Simulation summary

According to r2SCAN, NbCo4Ga3 (space group R-3m) has an interband ε2 (3 eV) of 19 and an interband ε2 (5 eV) of 10.
At the r2SCAN level, AuSnIrSe3 (space group Cmcm) shows an interband ε2 (3 eV) of 13 and an interband ε2 (5 eV) of 8.7.
At the r2SCAN level, Mg2PtAu4 (space group I4/mmm) shows an interband ε2 (3 eV) of 12 and an interband ε2 (5 eV) of 5.2.
According to r2SCAN, Gd2Be2GeSi (space group P-6m2) has an interband ε2 (0.5 eV) of 1.5, an interband ε2 (0.75 eV) of 1.5, an interband ε2 (1 eV) of 3.9, an interband ε2 (1.25 eV) of 9.0, an interband ε2 (1.5 eV) of 16 and an interband ε2 (2 eV) of 18.
At the r²SCAN+rVV10 level, MgIn4GeSe8 (space group R3m) shows an interband ε2 (0.5 eV) of 0.22, an interband ε2 (0.75 eV) of 0.07, an interband ε2 (1 eV) of 0.01, an interband ε2 (1.25 eV) of 0.65, an interband ε2 (1.5 eV) of 1.8 and an interband ε2 (2 eV) of 3.2.
At the r2SCAN level, SrCo2Ga9 (space group P6/mmm) shows an interband ε2 (0.5 eV) of 6.6, an interband ε2 (0.75 eV) of 15, an interband ε2 (1 eV) of 21, an interband ε2 (1.25 eV) of 30, an interband ε2 (1.5 eV) of 40 and an interband ε2 (2 eV) of 36.
According to r2SCAN, BaIn2Sn2 (space group I4/mmm) has an interband ε2 (3 eV) of 17 and an interband ε2 (5 eV) of 4.5.
According to r2SCAN, Ba2Ag5Zn5 (space group Pmmm) has an interband ε2 (0.5 eV) of 73, an interband ε2 (0.75 eV) of 52, an interband ε2 (1 eV) of 34, an interband ε2 (1.25 eV) of 23, an interband ε2 (1.5 eV) of 17 and an interband ε2 (2 eV) of 13.
At the r2SCAN level, Ba2LaReO6 (space group Fm-3m) shows an interband ε2 (0.5 eV) of 0.40, an interband ε2 (0.75 eV) of 0.10, an interband ε2 (1 eV) of 0.02, an interband ε2 (1.25 eV) of 0.00, an interband ε2 (1.5 eV) of 0.00 and an interband ε2 (2 eV) of 0.00.
According to r2SCAN, Y2AuAs (space group Cmcm) has an interband ε2 (3 eV) of 9.4 and an interband ε2 (5 eV) of 7.7.
At the r2SCAN level, Sc2Pt3Cu2 (space group C2/m) shows an interband ε2 (3 eV) of 11 and an interband ε2 (5 eV) of 11.
According to r2SCAN, Ba3Pd4Al2 (space group C2/m) has an interband ε2 (3 eV) of 7.5 and an interband ε2 (5 eV) of 4.4.
At the r2SCAN level, SrY2Zn3 (space group P4/mmm) shows an interband ε2 (3 eV) of 11 and an interband ε2 (5 eV) of 4.0.
At the r2SCAN level, La3Mg4Ga4 (space group Immm) shows an interband ε2 (0.5 eV) of 33, an interband ε2 (0.75 eV) of 26, an interband ε2 (1 eV) of 31, an interband ε2 (1.25 eV) of 24, an interband ε2 (1.5 eV) of 28 and an interband ε2 (2 eV) of 29.
According to r2SCAN, BaPtAg2 (space group R3m) has an interband ε2 (3 eV) of 7.7 and an interband ε2 (5 eV) of 3.8.
According to r2SCAN, Nb4Au (space group Fmmm) has an interband ε2 (3 eV) of 18 and an interband ε2 (5 eV) of 13.
At the r2SCAN level, Zr2CuAg (space group P4mm) shows an interband ε2 (3 eV) of 13 and an interband ε2 (5 eV) of 7.7.
At the r2SCAN level, YMg9Cu2 (space group I4_1/amd) shows an interband ε2 (3 eV) of 8.4 and an interband ε2 (5 eV) of 2.0.
At the r2SCAN level, SrCa2Ge4 (space group Immm) shows an interband ε2 (0.5 eV) of 17, an interband ε2 (0.75 eV) of 20, an interband ε2 (1 eV) of 15, an interband ε2 (1.25 eV) of 11, an interband ε2 (1.5 eV) of 9.2 and an interband ε2 (2 eV) of 8.6.
At the r2SCAN level, BaSrLa2Ir (space group P4/mmm) shows an interband ε2 (0.5 eV) of 40, an interband ε2 (0.75 eV) of 36, an interband ε2 (1 eV) of 26, an interband ε2 (1.25 eV) of 19, an interband ε2 (1.5 eV) of 15 and an interband ε2 (2 eV) of 15.
According to r2SCAN, Sr4ZnGa3 (space group Imm2) has an interband ε2 (3 eV) of 6.2 and an interband ε2 (5 eV) of 4.4.
At the r2SCAN level, CaLaPd4Si4 (space group P4/mmm) shows an interband ε2 (3 eV) of 7.4 and an interband ε2 (5 eV) of 7.3.
According to r2SCAN, WRh2Pd4 (space group C2/m) has an interband ε2 (3 eV) of 20 and an interband ε2 (5 eV) of 5.8.
According to r2SCAN, PdCu2Ga2 (space group C2/m) has an interband ε2 (3 eV) of 12 and an interband ε2 (5 eV) of 8.3.
At the r2SCAN level, Ca6Au2Ga (space group Fmmm) shows an interband ε2 (3 eV) of 2.9 and an interband ε2 (5 eV) of 3.9.
At the r2SCAN level, Y2PdIn8 (space group P4/mmm) shows an interband ε2 (3 eV) of 12 and an interband ε2 (5 eV) of 6.2.
At the r2SCAN level, SrRhAl2 (space group Cmcm) shows an interband ε2 (3 eV) of 6.4 and an interband ε2 (5 eV) of 4.5.
At the r²SCAN+rVV10 level, Y6Pt2Te3S (space group C2/m) shows an interband ε2 (3 eV) of 8.5 and an interband ε2 (5 eV) of 8.6.
According to r2SCAN, LaGa4Al (space group Cmcm) has an interband ε2 (0.5 eV) of 134, an interband ε2 (0.75 eV) of 81, an interband ε2 (1 eV) of 65, an interband ε2 (1.25 eV) of 52, an interband ε2 (1.5 eV) of 41 and an interband ε2 (2 eV) of 24.
According to r2SCAN, Zr3Ni4Ge2Si2 (space group Immm) has an interband ε2 (3 eV) of 14 and an interband ε2 (5 eV) of 11.
According to r2SCAN, HfPdAgZn (space group F-43m) has an interband ε2 (3 eV) of 8.7 and an interband ε2 (5 eV) of 9.0.
At the r2SCAN level, ScAlSi (space group Cmcm) shows an interband ε2 (3 eV) of 19 and an interband ε2 (5 eV) of 11.